| crystal | symmetry | case | theory | remark | result |
|---|---|---|---|---|---|
| Mg impurity at the Σ7 (321)[-111] symmetric tilt grain boundary of face-centered cubic Rh | - | one impurity atom per 0.81 nm² | PBEsol | the same calculation in r2SCAN missed its lab check | segregation energy at the most stable site, relative to a substitutional site in bulk Rh (negative = favorable segregation) -0.21 eV |
| zinc-blende GaP | F-43m | Te on P's site next to a vacancy of P, charge +1, spin 1/2, about C1 symmetry, nucleus: Ga with 2 P at 2.41 to 2.43 Å, 1 Ga at 2.70 Å and 1 Te at 2.89 Å, 3.46 Å from the atom with the most spin | HSE06 | this charge is never the stable one | ∫(ρ↑ − ρ↓) dV over the atom's Voronoi cell 0.063 electrons; integrated s spin density inside the atomic PAW sphere 0.010 electrons; p-orbital spin population in the atom's PAW sphere 0.022 electrons; integrated d spin density inside the atomic PAW sphere 0.011 electrons |
| monoclinic hafnium(IV) oxide | - | Si–vacancy complex (Si_Hf–V_O), O site, CN = 3 (Hf), d_avg = 2.08 Å, M = 0 μB (q = -2), 1 μB (q = -3), metastable at q = -2 | r2SCAN | it has rearranged away from the named sites; one charge is never the lowest (negative U); from an extrapolated curve; such values missed their lab check | lattice relaxation energy in charge state -3, starting from the relaxed structure of charge state -2 1.46 eV; SHR in charge state -3, from the geometry of charge state -2 41 |
| monoclinic ZrO2 | P21/c | interstitial N, net spin 1 μB at charge -2 and 0 μB at charge -3 | HISS | one charge is never the lowest (negative U); the carrier changes its orbital on the way; the host also self-traps holes; such barriers missed their lab check, and real ones can be far lower | Marcus barrier for hole capture in charge state -3 0.39 eV |